Computed values

Within HSE06, C₁₀H₁₀F₆N₂O₄ (P2₁/c) is found to have a calculated band gap of 5.7 eV.
ZrRhIn (P-62m) was studied in r²SCAN, where its calculated band gap equals 0.0 eV.
Within HSE06, Li₅MnO₄ (P1̄) is found to have a calculated band gap of 4.4 eV.
PbEuTeO₆ (P312) was studied in HSE06, where its calculated band gap equals 0.0 eV.